{"formula": "a-Al2O3/a-InGa3Zn2O8 interface with a nearby oxygen vacancy", "case": "6.5 Å into the amorphous InGa3Zn2O8 from interface 2, at a site bonded to 1 Ga + 2 In + 1 Zn", "xc": "TASK", "remark": "one site in one model; one charge is only metastable; the glass itself may hold the carrier; a nearby site is lower; a lower state of another sort isn't counted; not converged with the cell's size; a lower structure may be missing; the same calculation in HSE06 missed its lab check", "thermodynamic transition level ε(+2/+1) relative to the valence band maximum of amorphous InGa3Zn2O8 [eV]": 2.75}